Calculated properties

DFT-r2SCAN gives Li4 Pu3 Se8 Zr1 (space group R-3m, no. 166) a local magnetic moment on Pu of 4.92 Bohr magnetons and a local magnetic moment on Zr of 0.28 Bohr magnetons.